First-principles data

[mBEEF] stannite SnZnAg2S4: formation energy from the elements = -0.4 eV atom⁻¹